Crystal  Symmetry  Functional  Volume [Å³ per atom]
ordered ZnS0.6Se0.4  Imm2  DFT (PBEsol)  20.4
Co1 Fe1 Ni3  Cm  MACE-MPA-0 (machine-learned potential)  11.2